{"compound": "a-SiOₓ with x = 1.75 and one extra Ni atom", "system": "charge -1, Fermi level at mid-gap, mean over cells' lowest sites", "method": "HSE06 on r2SCAN geometries", "remark": "not checked against measurements; the glass is a bond-switching model", "formation energy with μ_Ni set to the energy of an isolated Ni atom [eV]": 0.10}
{"compound": "iridium monosilicide", "space_group": "Pnma", "system": "calcium substituting for iridium, rich limits set by the pure elements or spontaneous vacancies, ignoring other compounds", "method": "PBEsol on r2SCAN geometries", "remark": "not checked against measurements", "defect formation energy of dissolved Ca, Ir-rich chemical potentials, bulk Ca reference [eV]": 1.91, "defect formation energy of dissolved Ca, Si-rich chemical potentials, bulk Ca reference [eV]": 0.46}
{"compound": "hafnium diboride", "space_group": "P6/mmm", "system": "tungsten substituting for hafnium, rich limits set by the pure elements or spontaneous vacancies, ignoring other compounds", "method": "RPBE on r2SCAN geometries", "remark": "not checked against measurements; may not be converged with the cell's size", "defect formation energy of dissolved W, Hf-rich chemical potentials, bulk W reference [eV]": 2.69, "defect formation energy of dissolved W, B-rich chemical potentials, bulk W reference [eV]": -0.25}
{"compound": "an extra Ru atom in amorphous ZrSiO4", "system": "charge +1, Fermi level at mid-gap, mean over cells' lowest sites", "method": "PBEsol on r2SCAN geometries", "remark": "not checked against measurements; a learned potential made the glass", "incorporation energy with respect to bulk Ru [eV]": 2.95, "formation energy with μ_Ru set to the energy of an isolated Ru atom [eV]": -4.82}
{"compound": "nickel monosilicide", "space_group": "Pnma", "system": "V_Ni–C complex, C next to 4 Si and 1 Ni, including the vacancy's formation, C taken from CH4 with release of H2, removed Ni referred to the pure element", "method": "RPBE on rescaled r2SCAN geometries", "remark": "not checked against measurements", "dissolution energy neglecting zero-point vibrations [eV]": 4.68, "solution energy including r2SCAN zero-point energy [eV]": 4.15}
{"compound": "Rh atom added to borophosphosilicate glass (3 B : 2 P : 14 Si)", "system": "charge -1, Fermi level at mid-gap, mean over cells' lowest sites", "method": "HSE06 on r2SCAN geometries", "remark": "not checked against measurements; the glass is a bond-switching model", "formation energy with μ_Rh set to the energy of an isolated Rh atom [eV]": -0.26}
{"compound": "zirconium disilicide", "space_group": "Cmcm", "system": "yttrium substituting for silicon, the lowest of the inequivalent sites", "method": "optB86b-vdW on r2SCAN geometries", "remark": "not checked against measurements", "dissolution energy of Y with elemental bulk Y and Si as reference states [eV]": 1.85}
{"compound": "organosilicate glass (SiCOH) with one methyl group to each Si (modelled as Si22C22O33H66)", "system": "one Cl2 molecule, at one cell's lowest site, centred 1.91 Å from the nearest atom of the undisturbed glass, closest contact Cl to H 2.68 Å", "method": "r2SCAN on r2SCAN+rVV10 geometries", "remark": "not checked against measurements; the glass is a bond-switching model; for the intact gas, which may also react with the glass", "gas insertion energy E_ins (w.r.t. the free gas, negative for binding) [eV]": -0.10}
{"compound": "ditungsten carbide", "space_group": "P3̄1m", "system": "iridium substituting for tungsten", "method": "PBEsol on r2SCAN geometries", "remark": "not checked against measurements", "dissolution energy of Ir with elemental bulk Ir and W as reference states [eV]": 1.24}
{"compound": "palladium silicide", "space_group": "P6̄2m", "system": "cadmium substituting for silicon, the lowest of the inequivalent sites", "method": "PBEsol on r2SCAN geometries", "remark": "not checked against measurements", "dissolution energy of Cd with elemental bulk Cd and Si as reference states [eV]": 1.43}
{"compound": "molybdenum disilicide", "space_group": "I4/mmm", "system": "bismuth substituting for molybdenum, rich limits set by the pure elements or spontaneous vacancies, ignoring other compounds", "method": "r2SCAN", "remark": "not checked against measurements; may not be converged with the cell's size", "defect formation energy of dissolved Bi, Mo-rich chemical potentials, bulk Bi reference [eV]": 8.61, "defect formation energy of dissolved Bi, Si-rich chemical potentials, bulk Bi reference [eV]": 7.20}
{"compound": "niobium disilicide", "space_group": "P6₂22", "system": "scandium substituting for niobium, rich limits set by the pure elements or spontaneous vacancies, ignoring other compounds", "method": "optB86b-vdW on r2SCAN geometries", "remark": "not checked against measurements", "defect formation energy of dissolved Sc, Nb-rich chemical potentials, bulk Sc reference [eV]": 0.32, "defect formation energy of dissolved Sc, Si-rich chemical potentials, bulk Sc reference [eV]": -1.27}